DFT results

formula	space group	system	theory	remark	result
β-Ga2O3	C2/m	nearest-neighbor F_O–Li_Ga pair, charge +1, spin 1, on the Ga site with 4 O at a mean 1.84 Å and the O site with 3 Ga at a mean 1.91 Å, about Cs symmetry, nucleus: Ga with 4 O at 1.82 to 1.89 Å, 1.89 Å from the atom with the most spin, mean of 2 alike	HSE06	the sign means little, as η is near 1	⁶⁹Ga quadrupole coupling constant 23.7 MHz; ηQ 0.97
GaN	-	point defect Rh_i, charge +1, spin 1, about C3v symmetry, nucleus: Ga with 4 N at 1.92 to 2.02 Å and 1 Rh at 2.60 Å, 2.6 Å from the atom with the most spin, mean of 3 alike	DD-PBE0 on HSE06 geometries	-	⁶⁹Ga quadrupole coupling constant -18.1 MHz; N↑ − N↓ in the atom's Voronoi cell -0.004 electrons